{"compound": "Ti3AuAl2", "space_group": "P4/mmm", "system": "on the lattice of Ti3CuAl2", "method": "r2SCAN+SOC", "density of states within about 0.2 eV of the Fermi energy [states/eV per atom]": 0.849}
{"compound": "Cd4SnSb", "space_group": "P4/mmm", "system": "fixed Mg4SnSb cell", "method": "revTPSS", "density of states within about 0.2 eV of the Fermi energy [states/eV per atom]": 0.364}
{"compound": "LaPtSi", "space_group": "I41md", "method": "r2SCAN+SOC", "density of states within about 0.2 eV of the Fermi energy [states/eV per atom]": 0.596}
{"compound": "ordered Sn0.5Ge0.5N", "space_group": "P63/mmc", "method": "PBEsol+SOC", "density of states within about 0.2 eV of the Fermi energy [states/eV per atom]": 0.087}
{"compound": "FeSb2 (iron diantimonide)", "space_group": "I4/mcm", "method": "AM05", "density of states within about 0.2 eV of the Fermi energy [states/eV per atom]": 0.988, "spin polarization near the Fermi level [%]": -43.81, "maximum local spin moment [μ_B]": 1.877}
{"compound": "Ru2IrNi2Al5", "space_group": "P4mm", "system": "-1.5% uniaxial strain along [100]", "method": "SCAN", "density of states within about 0.2 eV of the Fermi energy [states/eV per atom]": 0.385}
{"compound": "CdSn3Te4", "space_group": "P4/mmm", "method": "DFT-LDA", "density of states within about 0.2 eV of the Fermi energy [states/eV per atom]": 0.203}
{"compound": "Ti4MoIr3", "space_group": "I4/mmm", "method": "OFR2", "density of states within about 0.2 eV of the Fermi energy [states/eV per atom]": 0.538}
{"compound": "FeRuB2", "space_group": "Imm2", "method": "DFT (r2SCAN)", "density of states within about 0.2 eV of the Fermi energy [states/eV per atom]": 0.422, "average v_F [10⁵ m/s]": 4.177, "Hill-averaged shear modulus G_H [GPa]": 155.3, "modulus of elasticity (Hill average) [GPa]": 395.8, "Poisson's ratio (Hill)": 0.274, "longitudinal acoustic velocity (polycrystalline average) [km s⁻¹]": 7.935}
{"compound": "RuPt2Ag", "space_group": "P4/mmm", "method": "hybrid DFT (HSE06)", "density of states within about 0.2 eV of the Fermi energy [states/eV per atom]": 0.712, "average v_F [10⁵ m/s]": 4.655}
{"compound": "SrPtSn", "space_group": "P4/nmm", "method": "HISS", "density of states within about 0.2 eV of the Fermi energy [states/eV per atom]": 0.513}
{"compound": "ZrCu2Ga", "space_group": "P4/mmm", "method": "DFT (PBEsol)", "density of states within about 0.2 eV of the Fermi energy [states/eV per atom]": 0.833, "average v_F [10⁵ m/s]": 3.759, "Hill-averaged shear modulus G_H [GPa]": 46.22, "modulus of elasticity (Hill average) [GPa]": 124.0, "elastic stiffness c11 [GPa]": 172.0, "elastic stiffness c12 [GPa]": 112.6}
{"compound": "TiV2Ru", "space_group": "F-43m", "method": "MS1", "density of states within about 0.2 eV of the Fermi energy [states/eV per atom]": 1.158, "average v_F [10⁵ m/s]": 3.745}
{"compound": "Ca3GaN", "space_group": "Pm-3m", "method": "DFT (r2SCAN)", "density of states within about 0.2 eV of the Fermi energy [states/eV per atom]": 0.644, "direction-averaged Drude plasma frequency [eV]": 3.650, "directionally averaged resistivity–mean free path product [10⁻¹⁶ Ω m²]": 16.78}
{"compound": "BaCaCuAl", "space_group": "R3m", "system": "on the lattice of BaCaCuGa", "method": "DFT (PBEsol)", "density of states within about 0.2 eV of the Fermi energy [states/eV per atom]": 0.834, "average v_F [10⁵ m/s]": 3.163, "direction-averaged Drude plasma frequency [eV]": 2.981, "basal-plane Drude plasma energy ħω_p [eV]": 3.119, "c-axis Drude plasma frequency [eV]": 2.683, "directionally averaged resistivity–mean free path product [10⁻¹⁶ Ω m²]": 22.70}
{"compound": "WPt2SSe5", "space_group": "P3m1", "method": "MS0", "density of states within about 0.2 eV of the Fermi energy [states/eV per atom]": 0.124}